Computed values

According to r2SCAN+D3(BJ), ordered In0.5Al0.5P0.5As0.5 (space group Pmm2) (+0.75% strain applied along the [001] axis) has an energy relative to the unstrained structure of 0.285 meV per atom and a σ (uniaxial, tension positive) of 0.513 GPa.

At the HSE06 level, WZrSeTe3 (space group P3m1) (remark: doubtful: it includes the strain energy of another functional's geometry) shows an E_form of -0.6 eV atom⁻¹.